Calculations on the reaction RhCp(CO)2* + O* → Rh(CO)2* + cyclo[CH(O)CHCHCHCH]* on Rh(111) with r2SCAN+rVV10//rev-vdW-DF2 (remark: the same calculation in rev-vdW-DF2 missed its lab check; only an estimate, as no saddle converged; the slab's lower magnetic state isn't used) yield an activation barrier from the separately adsorbed reactants of 1.91 eV.

With optB88-vdW//rev-vdW-DF2, we obtain for the elementary step MoNI* + H* → MoN* + HI* on β-Mo2N(001) with mixed Mo/N termination (remark: the same calculation in rev-vdW-DF2 missed its lab check; only an estimate, as no saddle converged) an activation barrier from the separately adsorbed reactants of 2.52 eV.

Calculations on the reaction NH* + O* → OH* + N* on Mo(111) with RPBE//rev-vdW-DF2 yield an activation barrier from the separately adsorbed reactants of 0.45 eV.

Calculations on the reaction Ti(CH3CH(CH2)CH3)CpCl2* + H* → TiCpCl2* + CH3CH(CH3)CH3* on Al-terminated Al3Ti(110) with rev-vdW-DF2 (remark: this method missed its lab check) yield an activation barrier from the separately adsorbed reactants of 0.73 eV.

With r2SCAN+rVV10//rev-vdW-DF2, we obtain for the reaction Ti(CH3CH(CH3)O)4* + H* → Ti(CH3CH(CH3)O)3* + CH3CH(CH3)OH* on Al-terminated γ-TiAl(110) (remark: the same calculation in rev-vdW-DF2 missed its lab check; the slab's lower magnetic state isn't used) an activation barrier from the separately adsorbed reactants of 2.29 eV.

Calculations on the reaction NH* + O* → OH* + N* on Si-terminated MnP-type RhSi(011) (axes b < a < c) with RPBE//rev-vdW-DF2 (remark: a lower minimum lies just before the saddle) yield an activation barrier from the separately adsorbed reactants of 0.00 eV.

Calculations on the reaction MoI2* + H* → MoI* + HI* on Si-terminated Mo3Si(110) with optB88-vdW//rev-vdW-DF2 (remark: the same calculation in rev-vdW-DF2 missed its lab check; probably too high; only an estimate, as no saddle converged) yield an activation barrier from the separately adsorbed reactants of 1.69 eV.

With r2SCAN+rVV10//rev-vdW-DF2, we obtain for the surface reaction Me-amd(ads) + CH3OH(ads) → HMe-amd(ads) + CH3O(ads) on Ir(111) (HMe-amd: N,N'-dimethylacetamidine, Me-amd: N,N'-dimethylacetamidinate) (remark: the same calculation in rev-vdW-DF2 missed its lab check) an activation barrier from the separately adsorbed reactants of 0.36 eV.

With optB88-vdW//rev-vdW-DF2, we obtain for N(CH3)2(a) + HCOOH(a) → HN(CH3)2(a) + HCOO(a) on a W(110) surface (remark: the same calculation in rev-vdW-DF2 missed its lab check) an activation barrier from the separately adsorbed reactants of 0.51 eV.

With optB88-vdW//rev-vdW-DF2, we obtain for H transfer from adsorbed NH3 to adsorbed acac, giving Hacac* + NH2*, on Ru(10-15) (Hacac: acetylacetone (enol), acac: acetylacetonate) (remark: the same calculation in rev-vdW-DF2 missed its lab check) an activation barrier from the separately adsorbed reactants of 0.90 eV.

Calculations on the reaction H2* + F* → HF* + H* on Si-terminated C54-TiSi2(111) with RPBE//rev-vdW-DF2 (remark: DFT didn't follow the whole path) yield an activation barrier from the separately adsorbed reactants of 1.30 eV.

Calculations on the reaction NH* + O* → OH* + N* on Si-terminated CoSi2(111) precovered with 16.1 Si per nm² (periodic surface cell of 1.12 square nanometres) with RPBE//rev-vdW-DF2 yield an activation barrier from the separately adsorbed reactants of 0.33 eV and an energy of the transition state less that on the clean surface, both relative to the gas of 0.09 eV.

With RPBE//rev-vdW-DF2, we obtain for the reaction of Al(N(CH3)2)2* with TaBr5* to form Al(N(CH3)2)2Br* and TaBr4* on Al-terminated Al3Ta(110) (remark: only an estimate, as no saddle converged; further bonds break past the saddle) an activation barrier from the separately adsorbed reactants of 0.38 eV.

Calculations on *CH3CHCH + *O → *CH3CHC + *OH on Co(0001) with r2SCAN+rVV10//rev-vdW-DF2 (remark: the same calculation in rev-vdW-DF2 missed its lab check) yield an activation barrier from the separately adsorbed reactants of 0.98 eV.

With optB88-vdW//rev-vdW-DF2, we obtain for the reaction Pt(MeCp)(CH3)3* + H* → Pt(CH3)3* + MeCpH* on Si-terminated PtSi(011) (axes b < a < c) (MeCpH: 1-methylcyclopentadiene) (remark: the same calculation in rev-vdW-DF2 missed its lab check; the saddle is only one stage's, and another may be higher; a much lower path may exist; DFT didn't follow the whole path) an activation barrier from the separately adsorbed reactants of 1.54 eV.

Calculations on the reaction Ti(N(CH3)2)2* + H* → Ti(N(CH3)2)* + HN(CH3)2* on N/Ti-terminated TiN(100) with r2SCAN+rVV10//rev-vdW-DF2 (remark: the same calculation in rev-vdW-DF2 missed its lab check; the saddle is only one stage's, and another may be higher; DFT didn't follow the whole path) yield an activation barrier from the separately adsorbed reactants of 1.82 eV.